[collision-limit rate theory on CCSD(T)//ωB97X-D3(BJ)] gas-phase proton-transfer reaction Ti(CH3O)3I + CH3OH → Ti(CH3O)4 + HI (remark: the same calculation in ωB97M-V missed its lab check on rates; no saddle was found, and the real rate may be far lower; a second search found a slower path, over a saddle): log10 rate constant (upper bound, cm3 molecule-1 s-1, 100 °C, high-P limit) = -14.3, log10 rate constant (upper bound, cm3 molecule-1 s-1, 200 °C, high-P limit) = -13.4, log10 rate constant (upper bound, cm3 molecule-1 s-1, 300 °C, high-P limit) = -12.9, log10 rate constant (upper bound, cm3 molecule-1 s-1, 400 °C, high-P limit) = -12.5
[r2SCAN ΔSCF on r2SCAN+rVV10 geometries] bare β-Si3N4(10-10), C atom (in C2H3O2; bonded to 2 O and C) of reacted acetic acid (split into C2H3O2 (on Si) and H (on N)), coverage 0.76 per nm² (remark: its lab check passed, but had no case like this; other products may be lower; less sure, as electrons probably drifted into a level that the hole pulls down): E_B(C 1s) (adsorbate-free surface E_vac = 0, calibrated to one experimental line) = 294.67 eV
[LAK on r2SCAN geometries] amorphous In-Ga-Zn oxide (In:Ga:Zn = 5:1:6), O atom (bonded to 2 In and 2 Zn; 3.21 Å from the defect) at an O vacancy (charge 0; the missing O was bonded to 3 In and 1 Zn; nearest metals Zn at 1.6 Å, In at 2.1 Å, In at 2.3 Å, In at 2.8 Å and In at 2.9 Å) (remark: such values missed their lab check; a learned potential made the glass; the sign means little, as η is near 1): ¹⁷O QCC (C_Q) = -2.37 MHz
[PBEsol] layered hexagonal AlN co-doped with 8.33 cat% Ga and 8.33 cat% Lu, held flat, unstressed, disorder represented by a single Al40Ga4Lu4N48 quasirandom cell (remark: the same calculation in HSE06 missed its lab check): calculated band gap (counting any defect levels) = 2.7 eV
[HSE06] near-interface Si vacancy bearing 3 H atoms in the HfO2/Si(001) stack, 3.1 Å deep in Si, interface 1, top HfO2/Si(001) interface (remark: one site in one model; includes a wider rearrangement of the stack; its rebonding leaves an atom further out short of a bond; not checked against measurements): binding energy (positive if bound) relative to 3 separate atoms of interstitial H 7.9 Å into the Si (Fermi level at the VBM of Si) = 2.95 eV, binding energy (positive if bound) relative to 3 separate atoms of interstitial H 7.9 Å into the Si (Fermi level at mid-gap of Si) = 5.49 eV
[r2SCAN-D4//ωB97X-D3(BJ)] an intermediate of the gas-phase oxidative addition Rh(MeCp) + SiHCl3 → RhH(SiCl3)(MeCp), triplet, with both the old and the new bonds (remark: not checked against measurements): enthalpy relative to the separated reactants at 298 K = -182.1 kJ mol⁻¹
[transition-state theory on rev-vdW-DF2//r2SCAN+rVV10] otherwise clean AlAs(110), reaction C2H5* + H* → C2H6(g) (recombinative desorption) at two bonded surface atoms (Al-C2H5 and As-H), 1.36 nm² cell (remark: r2SCAN+rVV10 missed its lab check on barriers; a higher saddle may lie on the way): log10[k(400 °C)/s⁻¹] = 4.2, log10[k(550 °C)/s⁻¹] = 5.8, log10[k(700 °C)/s⁻¹] = 6.9
[LAK on r2SCAN geometries] amorphous In-Ga-Zn oxide (In:Ga:Zn = 2:3:1), Ga atom (bonded to 4 O; 3.06 Å from the defect) at interstitial H (charge -1; as H on metal; nearest metals Ga at 1.7 Å, Zn at 1.8 Å, Ga at 2.7 Å, Ga at 3.1 Å and In at 3.2 Å) (remark: such values missed their lab check; a learned potential made the glass; usually not the lowest form at this charge): ⁷¹Ga quadrupolar coupling constant C_Q = 24.3 MHz
[ωB97X-D3(BJ)] metathesis reaction Pt(CH2CHCH2)2 + AlH3 → PtH(CH2CHCH2) + AlH2(CH2CHCH2) in the gas phase: 298 K reaction entropy at 1 bar = 55.3 J/(mol K), reaction zero-point energy change ΔE_ZPE = 2.7 kJ mol⁻¹
[HSE06 ΔSCF on r2SCAN+rVV10 geometries] hydroxylated h-La2O3(0001) with 10.0 OH nm⁻², surface O atom (bonded to 3 La, and to Al of the adsorbate; 0.7 Å below the adsorbate-free surface's top heavy atom) beside the adsorbed product of the step O-AlMe(OiPr)* + H2O → O-Al(OH)(OiPr)* + CH4 (earlier: AlMe2(OiPr) monomer binds at O-H and loses Me as CH4), at a coverage of 0.83/nm² (remark: its lab check passed, but had no case like this; one of several forms of this termination; the surface is metastable, as it has a lower form; the substrate's O line converged slowly; the product may have lower forms; a little less sure, as it converged slowly): O 1s BE shift from the substrate signal = 0.91 eV
[r2SCAN] 4H-SiC (P63mc), Mg on Si's site next to P on C's site, 4H polytype, charge -1, C3v symmetry, atom: the defect's Mg, with 4 C and 1 P as neighbours: largest eigenvalue of the on-site force-constant matrix (all other atoms held fixed) = 17.6 eV/Å², self-force constant along the middle principal axis with the rest of the lattice frozen = 17.5 eV/Å², smallest eigenvalue of the on-site force-constant matrix with all other atoms held fixed = 13.5 eV/Å²
[PBEsol + harmonic transition-state theory on rescaled r2SCAN geometries and vibrations] AlNTi2 (P6_3/mmc), O_i diffusion, along the fastest diffusion direction, in the (001) plane (remark: not checked against measurements; one saddle of the network is mostly a move of host atoms, with an assumed prefactor): log10 diffusivity (m²/s, T = 100 °C) = -27.6, log10 diffusivity (m²/s, T = 400 °C) = -17.9, log10 diffusivity (m²/s, T = 800 °C) = -13.3, diffusion activation energy Q (from the slope of the Arrhenius plot at 400 °C) = 1.61 eV, log10 of the diffusion pre-exponential factor D_0 (m²/s) at 400 °C = -5.8
[RPBE//r2SCAN+rVV10] W(110) with 0.9×10¹⁴ Cl/cm² on its terrace, etch step *WO + *Cl → WOCl(g) (the W is an adatom, and takes Cl from the terrace), 1.13 nm² slab cell (remark: not checked against measurements; a higher saddle may lie on the way; the saddle may be that of another motion): energy barrier = 0.14 eV, transition-state energy relative to the adsorbed products = 0.84 eV
[rev-vdW-DF2] clean silver (111) surface, ordered monolayer of the alkyne C12H5F17 (R-C≡CH → RCC* + ½ H2, R = 1H,1H,2H,2H-perfluorodecyl), coverage 2.32 molecules nm⁻², 1 per surface cell (remark: not checked against measurements): grafting energy per molecule from the vapour onto the ungrafted surface (favourable when negative) = -0.66 eV, monolayer formation energy per unit area from the uncoated surface and the gas (negative if favourable) = -1.5 eV/nm², work function of the unfunctionalized surface = 4.77 eV
[PBEsol] V diffusion along the (10-12)[1-210] symmetric tilt grain boundary in hcp Ru (remark: the same calculation in r2SCAN missed its lab check; may depend on the cell's width): V interstitial(cy) migration barrier along [10-1-1] = 2.12 eV
[r2SCAN] amorphous phase of In-Ga-Zn-O with 4:2:3 cation stoichiometry, In atom (bonded to 5 O; 3.99 Å from the defect) (the higher in coupling of 2 such) at an O vacancy with one H 2.2 Å away (charge -1; as H on metal; the missing O was bonded to 1 In, 1 Ga and 2 Zn; the metals nearest to the vacant site are Zn at 1.4 Å, Ga at 1.5 Å, Zn at 2.0 Å, In at 2.4 Å and Zn at 3.4 Å) (remark: such values missed their lab check, which had only other elements; a learned potential made the glass; it may ionize in a larger cell; metals trap two of the electrons, and in HSE06 such forms are almost never as stable as charge +1): nuclear quadrupole interaction constant C_Q(¹¹⁵In) = 267 MHz, EFG asymmetry parameter η = 0.60
[ωB97X-D3(BJ)] gaseous RuH(CH3)(PF3)4: magnitude of the dipole moment = 0.22 D
[HSE06 ΔSCF on r2SCAN+rVV10 geometries] dimerized Si(100) (2×1) fully covered by OH/H pairs, one per dimer, with the OH groups in line along one side of the row, Nb atom (bonded to 5 Cl, and to O of the surface) of intact adsorbed NbCl5, at a coverage of 0.85/nm² (remark: not checked against measurements; the surface is metastable, as it has a lower form; less sure, as electrons probably drifted into a level that the hole pulls down; less sure for a transition metal in a compound): Nb 3d5/2 CLS relative to Nb coordinated to 5 Cl in an isolated NbCl5 molecule = -3.19 eV
[HSE06] MgO (Fm-3m), Li on Mg's site next to Na on Mg's site, charge -1, spin 1/2, about Cs symmetry, nucleus: Li with 5 O at 1.98 to 2.20 Å, part of the defect, 2.42 Å from the atom with the most spin (remark: HSE06, which gave the structure, may spread the hole too far): smallest-magnitude principal value of the ⁷Li hyperfine tensor = -0.16 MHz, intermediate-magnitude principal value of the ⁷Li hyperfine tensor = -5.25 MHz, largest-magnitude principal value of the ⁷Li hyperfine tensor = -5.34 MHz
[LAK on r2SCAN geometries] P-4m2 phase of InAlP2 with cadmium substituted for 3.12% of its aluminum atoms (3.4×10²⁰ dopants per cm³), neutral dopants arranged periodically in an ordered alloy, fixed undoped r2SCAN cell, without spin-orbit interaction (remark: the same calculation in HSE06 missed its lab check): conductivity effective mass of the undoped host with the same number of holes in the rigid-band model = 0.636 m_0, unscreened plasma frequency ħω_p (rigid-band model of the undoped host, same hole density) = 0.859 eV
[HSE06 on r2SCAN+rVV10 geometries] Pca2_1 Hf0.5Zr0.5O2 (101) slab in vacuum (8 cation layers), c as the polar axis, Hf layers alternating with Zr layers, 37 Å² surface cell with 1 H⁺ bound to the negative side and 1 NH2⁻ to the positive side (remark: not checked against measurements; the bare film is only metastable; sensitive to the arrangement of H): ionisation potential shift relative to the clean slab (measured from the bulk valence band maximum, averaged over the two faces) = -0.38 eV
[LDA on r2SCAN+rVV10 geometries] short-circuited TaN(111)/ZrO2(001)/TaN(111) capacitor with Ta-terminated electrodes and monoclinic P21/c ZrO2, 8 cation planes thick, clamped to the polar phase's lattice, twofold axis a along the polar phase's long axis, rock-salt TaN strained to fit the film, abrupt single-domain model (remark: not checked against measurements; a band edge may be pinned at the Fermi level; an electrode reconstructed in the reference capacitor): contribution of both interfaces and the field to the energy difference from the polar capacitor = 0.04 J/m^2
[r2SCAN] rutile O2Ti, Au on the Ti site, magnetic moment 1 μB in charge state 0 and 0 μB in charge state -1, metastable configuration in charge states 0 and -1 (remark: one charge is never the lowest (negative U); depends on the cell's size; a lower state was found; such energies were too low in their lab check): photon energy of vertical emission on electron capture at charge 0, if radiative = 0.42 eV, optical ionization energy (vertical) for electron detrapping from charge -1 = 2.17 eV
[r2SCAN+rVV10] NH2 adsorbed on Ge(110), with one H on each top Ge atom, coverage 0.74 per nm², intact (remark: at best metastable, as a reacted form is lower in r2SCAN+rVV10; a bond of the surface opens): adsorption-induced deformation energy of the surface = 1.92 eV, distortion energy of the adsorbate, E_dist,ads = 0.02 eV, adsorbate-surface interaction energy E_int at the adsorbed geometry = -2.93 eV, nonlocal correlation contribution to the adsorption energy (dispersion) = -0.05 eV, zero-point vibrational energy difference upon adsorption = 0.18 eV, top harmonic vibrational wavenumber of the adsorbate = 3584 1/cm
[r2SCAN ΔSCF on r2SCAN+rVV10 geometries] hydroxylated (111) surface of bixbyite-type In2O3 with a bridging OH coverage of 3.4 nm⁻², surface In atom (bonded to 5 O, and to Cl of the adsorbate; 1.3 Å below the adsorbate-free surface's top heavy atom) beside reacted HCl (split into Cl (on In) and H (on O)), at a coverage of 0.56/nm² (remark: its lab check passed, but had no case like this; other products may be lower): In 3d5/2 BE shift from the substrate signal = 0.56 eV, initial-state component of the In 3d5/2 binding energy shift with respect to the substrate line = 0.45 eV, ΔBE_final(In 3d5/2) vs. substrate peak = 0.11 eV
[LAK ΔSCF on r2SCAN geometries] a-HfO2 between two TiN(001) contacts, Hf atom (bonded to 6 O at 1.95 to 2.50 Å and 1 N at 2.31 Å; bonded to the added O; 2.4 Å into the amorphous HfO2 from the electrode's outer plane) at interstitial O (1.9 Å into the amorphous HfO2 from the electrode's outer plane) in a stack (remark: atoms' shifts narrowly missed their lab check; one small model of the interface; the stack has a lower, rebuilt form; includes a wider rearrangement of the stack; atoms move off their sites; without the defect, a final state screened by an electron from the metal, up to 1 eV under the poorly screened one; a final state screened by an electron from the metal, up to 1 eV under the poorly screened one; the frozen core made Hf's shifts 21% too large in test molecules): Hf 4f CLS vs. the same atom with the defect absent = 0.86 eV
[transition-state theory on RPBE//r2SCAN+rVV10] α-cristobalite SiO2(101) with a single-silanol surface concentration of 4.9 × 10¹⁴ cm⁻², reaction Zr-O-H* + TiCl4 → Zr-O-TiCl3* + HCl (next cycle's ligand exchange; following O-H* + ZrCl4 → O-ZrCl3* + HCl and then O-ZrCl3* + H2O → O-ZrCl2(OH)* + HCl and then O-ZrCl2(OH)* + H2O → O-ZrCl(OH)2* + HCl and then O-ZrCl(OH)2* + H2O → O-Zr(OH)3* + HCl; the grafted Zr is bonded to one O and one OH of the surface), A_cell = 1.63 nm² (remark: r2SCAN+rVV10 missed its lab check on barriers; other bonds change too): log10(r/s⁻¹) per free site from the gas at 1 Torr and 300 °C = -5.5, log10(r/s⁻¹) per free site from the gas at 1 Torr and 400 °C = -4.5, common logarithm of the rate coefficient in s⁻¹ for reaction from the adsorbed state at T = 100 °C = -0.7, common logarithm of the rate coefficient in s⁻¹ for reaction from the adsorbed state at T = 200 °C = 2.1, common logarithm of the rate coefficient in s⁻¹ for reaction from the adsorbed state at T = 300 °C = 3.9, common logarithm of the rate coefficient in s⁻¹ for reaction from the adsorbed state at T = 400 °C = 5.2
[optB86b-vdW on r2SCAN geometries] Al3Ti (I4/mmm), W diffusing by the vacancy mechanism, starting from an W_Al–V_Al pair, whose minimum-energy arrangement puts W on the Ti sublattice (remark: the same calculation in r2SCAN missed its lab check; a lower, disordered structure isn't counted; an upper bound): activation energy of diffusion at a fixed vacancy concentration = 0.78 eV
[HSE06] a Ga vacancy near the interface of Si3N4 on the polar faces of Al0.25Ga0.75N, 0.7 Å into the Al0.25Ga0.75N from interface 1, the metal face, (0001), of Al0.25Ga0.75N against Si3N4, at a site bonded to 4 N (remark: one site in one model): total spin moment in charge state +2 = 1 μ_B, minimum N–N distance across the vacancy (q = +2) = 1.28 Å, Hirshfeld spin on the main spin-bearing atom, N, q = +2 = 0.74 μ_B
[HSE06 ΔSCF on r2SCAN+rVV10 geometries] amorphous HfO2 with 6.7 OH groups/nm², surface Hf atom (bonded to 6 O, and to N of the adsorbate; 2.9 Å below the adsorbate-free surface's top heavy atom) beside intact adsorbed Mo(NMe2)4, at a coverage of 0.84/nm² (remark: its lab check passed, but had no case like this; one small patch, and a learned potential made the glass; a lower magnetic state wasn't used; at best metastable, as a reacted form is lower; less sure, as electrons probably drifted into a level that the hole pulls down; less sure for a transition metal in a compound): Hf 4f7/2 BE shift from the substrate signal = 0.45 eV
[r2SCAN with half a core hole] amorphous phase of In-Ga-Zn-O with 2:1:1 cation stoichiometry, mean spectrum of 64 random O atoms, pristine, broadened by 1 eV, energies aligned to the experimental peak of ZnO (remark: not checked against measurements; a learned potential made the glass): maximum cross-section σ_max of the 1st of 2 O K-edge absorption peaks = 0.89 Mb, O K-edge absorption cross section at the 2nd of 2 peaks = 0.91 Mb
[HSE06 on r2SCAN geometries] amorphous InZnO_x (In/Zn = 1/5), H atom (neighbours In at 1.81 Å (which has 4 O), In at 1.92 Å (5 O); nearest O at 2.75 and 2.85 Å) at an O vacancy holding one H (charge 0; as H on metal; the missing O was bonded to 3 In; nearest metals In at 2.1 Å, In at 2.2 Å, In at 2.8 Å, In at 3.5 Å and Zn at 3.6 Å) (remark: not checked against measurements; a learned potential made the glass; it may ionize in a larger cell; this form is never the stable one in HSE06): one-third of the trace of the ¹H hyperfine tensor = 35.1 MHz, smallest-magnitude eigenvalue of the ¹H hyperfine matrix = 31.8 MHz, A_mid(¹H) (hyperfine principal value of intermediate magnitude) = 32.5 MHz, principal hyperfine parameter A_ii of ¹H (largest in magnitude) = 40.9 MHz